First-principles data

r2SCAN predicts that the (30-31) surface of BaPt3Zn2 in P6/mmm has a work function of 3.64 eV.
r2SCAN gives the (10-1) surface plane of monoclinic Ta2Ti4C5 in C2/m, #12 a work function of 3.76 eV.
r2SCAN gives the (311) surface plane of cubic Mg2LaLi in Fm-3m, #225 a work function of 3.03 eV.
r2SCAN gives the (210) surface of LaMg3 in Fm-3m a work function of 3.28 eV.
r2SCAN gives the (10-17) surface plane of rhombohedral Al3Mg in R-3m, #166 a work function of 3.87 eV.
r2SCAN predicts that the (112) surface plane of monoclinic Ta6O in C2/c, #15 has a work function of 3.73 eV.
r²SCAN+rVV10 predicts that the (011) surface of Zr5Pb2Te in Cmcm has a work function of 3.82 eV.
r2SCAN predicts that the (201) surface of Ti4CN2 in Cmmm has a work function of 3.36 eV.
r2SCAN gives the (013) surface of NiIrSi in Pnma (no spin) a work function of 5.01 eV.
r2SCAN predicts that the (211) surface plane of orthorhombic InLaSb2 in Pnma, #62 has a work function of 3.80 eV.
r2SCAN gives the (11-23) surface plane of rhombohedral Ni2CoFe4 in R-3m, #166 a work function of 4.27 eV.
r2SCAN gives the (10-12) surface plane of hexagonal Zn4MgBa in P6/mmm, #191 a work function of 3.11 eV.
r2SCAN predicts that the (11-21) surface plane of hexagonal Zn5Ba in P6/mmm, #191 has a work function of 2.98 eV.
r2SCAN predicts that the (100) surface plane of cubic La4Si3 in I-43d, #220 has a work function of 1.99 eV.
r2SCAN gives the (100) surface of HfMo2 in Fd-3m a work function of 3.79 eV.
r²SCAN+rVV10 gives the (10-12) surface plane of trigonal Sc3Sb2S in P-3m1, #164 a work function of 3.72 eV.
r2SCAN predicts that the (103) surface plane of tetragonal dimolybdenum boride has a work function of 4.36 eV.
r2SCAN predicts that the (211) surface plane of tetragonal Ni2MnSc in P4/mmm, #123 has a work function of 3.67 eV.
r2SCAN gives the (10-10) surface plane of hexagonal TiTlS2 in P6_3/mmc, #194 a work function of 3.70 eV.
r2SCAN predicts that the (101) surface plane of orthorhombic NiWB2 in Pnma, #62 (spin-unpolarized) has a work function of 4.60 eV.
r²SCAN+rVV10 predicts that the (10-10) surface plane of hexagonal Hf4GeN3 in P6_3/mmc, #194 has a work function of 3.09 eV.
r2SCAN predicts that the (001) surface plane of monoclinic Pt5Si3 in C2/m, #12 has a work function of 4.90 eV.
r2SCAN predicts that the (11-23) surface of hR24-WB3 in R-3m has a work function of 4.87 eV.
r2SCAN gives the (10-10) surface plane of hexagonal In3Ni2Sc3 in P-62m, #189 (spin-unpolarized) a work function of 4.03 eV.
r2SCAN predicts that the (331) surface plane of cubic W3Nb in Fm-3m, #225 has a work function of 4.32 eV.
r²SCAN+rVV10 predicts that the (001) surface of IrTe3 in Pnnm has a work function of 4.78 eV.
r2SCAN gives the (101) surface plane of monoclinic MoTiC2 in C2/m, #12 a work function of 3.95 eV.
r2SCAN predicts that the (001) surface plane of tetragonal YSiF in P4/nmm, #129 has a work function of 2.63 eV.
r²SCAN+rVV10 predicts that the (100) surface plane of orthorhombic YLiCsTe3 in Cmcm, #63 has a work function of 4.69 eV.
r2SCAN gives the (110) surface of PtSc6N4 in I4/mmm a work function of 2.86 eV.
r2SCAN gives the (01-13) surface plane of trigonal Pd2Ba3 in P-3m1, #164 a work function of 2.29 eV.
PBEsol gives the (110) surface of CaNbPd6 in Fm-3m a work function of 4.02 eV.